Calculated properties

Crystal	Space group	Case	Method	Remark	Result
Na2PdNiO4	P2/m	spins up-up-down	AM05	-	DOS near EF (about ±0.4 eV) 0.420 states/eV per atom; spin polarization ratio near the Fermi energy 9.40 %; largest single-site spin moment (m_max) 1.397 μB; energy relative to the FM-initialized state 16.75 meV per Ni atom
CsFe2As2	I4/mmm	-	r2SCAN meta-GGA	doubtful	cell volume per atom 22 Å^3/atom
Cu1 Hf1 Si2	P4/nmm	-	rev-vdW-DF2	-	calculated band gap Eg 0.0 eV
Cu5 In4	I4/mmm	-	r2SCAN meta-GGA	-	DOS near EF (about ±0.2 eV) 0.335 states/eV per atom